Calculated properties

compound & system & theory & remark & result \\
\hline
amorphous InGaZnO4 & O atom (bonded to 2 In and 1 Ga; 3.33 Å from the defect) at interstitial H (charge -1; as a hydroxyl; nearest metals Ga at 2.5 Å, Zn at 2.7 Å, In at 3.0 Å, In at 3.2 Å and Zn at 3.6 Å) & LAK on r2SCAN geometries & such values missed their lab check; a learned potential made the glass; metals trap two of the electrons, and in HSE06 such forms are almost never as stable as charge +1; includes a lasting rearrangement of the glass & quadrupole coupling C_Q of ¹⁷O 5.16 MHz \\
amorphous Ga-Zn mixed oxide with a molar Ga-to-Zn ratio of 1:1 & O atom (bonded to 2 Ga and 1 Zn; 3.57 Å from the defect) at an O vacancy (charge 0; the missing O was bonded to 1 Ga and 3 Zn; nearest metals Ga at 1.6 Å, Zn at 1.8 Å, Zn at 2.5 Å, Zn at 2.7 Å and Ga at 3.6 Å) & HSE06 on r2SCAN geometries & such values missed their lab check; a learned potential made the glass & quadrupole coupling C_Q of ¹⁷O 5.16 MHz \\
amorphous mixed oxide of indium, gallium and zinc in the atomic proportions 2:1:1 & O atom (bonded to 2 In and 1 Ga; 2.96 Å from the defect) at an O vacancy (charge 0; the missing O was bonded to 3 In and 1 Ga; nearest metals In at 1.8 Å, Ga at 1.9 Å, In at 2.6 Å, In at 3.4 Å and In at 3.6 Å) & DFT (r2SCAN) & such values missed their lab check; a learned potential made the glass & quadrupole coupling C_Q of ¹⁷O 2.64 MHz; field-gradient asymmetry η 0.60 \\
amorphous mixed oxide of indium, gallium and zinc in the atomic proportions 1:3:6 & O atom (bonded to 1 Ga and 3 Zn; 3.57 Å from the defect) at an O vacancy holding one H (charge +1; as H on metal; the missing O was bonded to 1 In and 2 Zn; nearest metals Zn at 1.9 Å, In at 2.1 Å, Zn at 2.4 Å, Zn at 3.0 Å and Zn at 3.0 Å) & HSE06 on r2SCAN geometries & such values missed their lab check; a learned potential made the glass & quadrupole coupling C_Q of ¹⁷O -2.18 MHz \\